Calculated properties

formula, symmetry, system, theory, remark, result
one Zr atom on free-standing monolayer 1H-MoTe2 with O in place of one Te of the upper face, -, -, RPBE on r2SCAN+rVV10 geometries, the same calculation in r2SCAN+rVV10 missed its lab check, "energy at the penetration transition state, referenced to the free atom -1.60 eV; ΔETS for passing through the sheet (ref. adatom on pristine sheet) 0.17 eV"
Ge(111):H with one H per top Ge, -, "etch step (*Ge)GeH2Cl + H(g) → *Ge• + GeH3Cl(g) (H• breaking the last Ge-Ge back bond), 1.25 nm² cell", HSE06-D3(BJ)//r2SCAN+rVV10 with a CCSD(T) cluster correction, this method missed its lab check on barriers; semilocal DFT tends to lower or remove radicals' barriers, "reaction barrier with respect to the adsorbed reactant 0.30 eV; transition-state energy relative to the separated reactants 0.29 eV; reverse barrier height referenced to the adsorbed products 1.44 eV; Ea,overall (largest rise from any state to a later one, incl. desorption) 0.34 eV"
4H-SiC, P63mc, "F on C's site next to a vacancy of C, on the hexagonal site of C and the quasi-cubic site of C, net spin 0 μB at charge +1 and 1 μB at charge 0, in a metastable form at charge 0", DD-r2SCAN, "it has rearranged away from the named sites; from an extrapolated curve; such barriers missed their lab check, and real ones can be far lower", classical barrier for electron capture at charge state +1 (configuration-coordinate diagram) 0.18 eV
wurtzite GaN, P63mc, "O on N's site next to interstitial H, net spin 0 μB at charge +2 and 1 μB at charge +1, in a metastable form at charge +2", r²SCAN, one charge is never the lowest (negative U); the pair isn't bound at some charges; this method missed its lab check, (+/2+) double donor level above the valence band 2.24 eV; (+/2+) double donor level below the conduction band 0.12 eV
short-circuited TiN(111)/Pca2_1-HfO₂(001)/TiN(111) heterostructure with each electrode terminated by its Ti plane, -, "8 cation planes thick, rock-salt TiN strained to fit the film, abrupt single-domain model, polarization counted from cubic fluorite, with 1 O added for each outermost cation at its top interface, at the bottom electrode", TASK on r2SCAN+rVV10 geometries, the same calculation in r2SCAN+rVV10 missed its lab check; includes any change in the interface's bonding, change in electron Schottky barrier height on polarization reversal (P away from minus toward the electrode) -0.23 eV
"ruthenium (101̄0) surface, bare before adsorption, with 17.4 × 10¹⁴ F atoms/cm² adsorbed", -, "reaction F(g) → F(surface), 0.92 nm² cell", RPBE//r2SCAN+rVV10, "r2SCAN+rVV10 missed its lab check; a rebuilt layer, which a real surface needn't reach; its electronic state is in doubt; r2SCAN+rVV10's magnetism here may be an artefact", mean reaction energy between zero coverage and this coverage -3.40 eV
amorphous In-Ga-Zn oxide (In:Ga:Zn = 10:1:1), -, "O atom (bonded to 3 In and 1 Zn at 1.95 to 2.29 Å), defect-free, quenched sample 6", r²SCAN, such values missed their lab check; a learned potential made the glass, ¹⁷O quadrupolar coupling constant C_Q -1.32 MHz; asymmetry parameter η of the electric field gradient tensor 0.46
MgO (magnesium monoxide), -, "Va_O-B_Mg pair, charge 0, spin 1/2, about Cs symmetry, nucleus: O with 5 Mg at 1.98 to 2.06 Å, 2.75 Å from the atom with the most spin", HSE06, -, principal component of A(¹⁷O) with the smallest absolute value -13.3 MHz; intermediate-magnitude principal value of the ¹⁷O hyperfine tensor -13.3 MHz; ¹⁷O A-tensor eigenvalue of largest magnitude -20.4 MHz; core contribution to the ¹⁷O Fermi contact term 1.52 MHz
amorphous GaZnO_x (Ga/Zn = 1/1), -, "O atom (bonded to 1 Ga and 3 Zn; 3.35 Å from the defect) at interstitial H (charge -1; as a hydroxyl; nearest metals Zn at 2.3 Å, Zn at 2.5 Å, Zn at 2.6 Å, Zn at 2.6 Å and Ga at 2.8 Å)", r²SCAN, such values missed their lab check; a learned potential made the glass; metals trap two of the electrons, ¹⁷O quadrupolar coupling constant C_Q 4.75 MHz; asymmetry parameter η of the electric field gradient tensor 0.72
organosilicate glass (SiCOH) with CH2 as a quarter of its bridges (modelled as Si32C16O48H32), -, "reaction Si-C + CH3OH → Si-OCH3 + H-C of one molecule with one Si-C bond, at one 1.84 Å bond picked for a low product, with the attacked Si bonded to 3 O and 1 C, and the leaving C to 2 H and 2 Si at angles of 106°, 111° and 117° to the bond, with the molecule beside it, before it reacts", r2SCAN+rVV10, the glass is a bond-switching model, Bader effective charge of the Si being attacked 3.14 e; net Bader charge on the departing C -1.38 e; Bader charge on the O atom of the molecule -1.19 e; Bader charge on the transferred H atom 0.63 e
Y₂O₃ in non-crystalline form, -, "reaction Y-O + HCl → Y-Cl + H-O of one molecule with one Y-O bond, at one 2.32 Å bond picked for a low transition state, with the attacked Y bonded to 6 O, and the leaving O to 3 Y at angles of 96° and 131° to the bond", r2SCAN+rVV10, a learned potential made the glass; other bonds change too; the molecule falls apart with no barrier, reaction-energy zero-point correction ΔZPE (free gas and pristine glass as reference) 0.16 eV
zircon (ZrSiO₄), -, "Va_Si center, net spin 1 μB at charge -3 and 0 μB at charge -4", HSE06, one charge is never the lowest (negative U); such values missed their lab check, "reorganisation energy λ for q = -3, starting at the q = -4 equilibrium geometry 1.49 eV; Huang–Rhys factor in charge state -3, starting from the geometry of charge state -4 39; ħΩ (charge -3, -3/-4 configuration coordinate) 33 meV; reorganisation energy λ for q = -4, starting at the q = -3 equilibrium geometry 1.71 eV; Huang–Rhys factor in charge state -4, starting from the geometry of charge state -3 44; ħΩ (charge -4, -3/-4 configuration coordinate) 34 meV"
"Hf(NMe2)4 adsorbed on fluorinated rutile GeO2(110), with 5.6 terminal F and 5.6 bridging F per nm²", -, "coverage 0.93 per nm², intact", r2SCAN+rVV10, "the gap nearly closes, so it's sensitive to the cell and method; a lower structure may have been missed", "Bader charge on the adsorbate (net, positive for electron loss) 1.29 e; E_vac(after adsorption) − E_vac(before adsorption) -3.32 eV; size of the Hirshfeld-partitioned spin moment on the adsorbed species 1.43 μB"
amorphous indium gallium zinc oxide with an atomic ratio of In:Ga:Zn = 1:3:6, -, "O atom (of a hydroxyl; neighbours Zn at 1.97 Å (which has 4 O), Zn at 2.07 Å (4 O), In at 2.34 Å (6 O); H at 0.993 Å; 0.99 Å from the defect) at interstitial H (charge +1; as a hydroxyl; nearest metals Zn at 2.3 Å, Zn at 2.4 Å, Zn at 2.5 Å, Zn at 2.6 Å and In at 2.8 Å)", HSE06 on r2SCAN geometries, such values missed their lab check; a learned potential made the glass; includes a lasting rearrangement of the glass, ¹⁷O quadrupolar coupling constant C_Q -4.16 MHz; asymmetry parameter η of the electric field gradient tensor 0.35
InGaZnO₄ (indium gallium zinc oxide), P2/m, "Sn_Ga-N_O pair, with its cations ordered, on the O site with 2 Ga + 2 Zn neighbours at a mean 2.03 Å, net spin 1 μB at charge +1 and 0 μB at charge 0, in a metastable form at charge 0", DD-r2SCAN, such values missed their lab check, emission bandwidth at 0 K for electron capture by a center of charge +1 0.47 eV; PL band width W(0 K) for hole capture by the 0 state 0.43 eV
amorphous indium gallium zinc oxide with an atomic ratio of In:Ga:Zn = 5:1:3, -, "O atom (bonded to 2 In and 2 Zn; 2.55 Å from the defect) (the higher in coupling of 2 such) at an O vacancy with one H 3.0 Å away (charge -1; as H on metal; the missing O was bonded to 1 Ga and 2 Zn; the metals nearest to the vacant site are Ga at 1.6 Å, Zn at 1.7 Å, Zn at 2.0 Å, Zn at 3.0 Å and Zn at 3.2 Å)", HSE06 on r2SCAN geometries, "such values missed their lab check; a learned potential made the glass; it may ionize in a larger cell; metals trap two of the electrons, and in HSE06 such forms are almost never as stable as charge +1", ¹⁷O quadrupolar coupling constant C_Q 2.69 MHz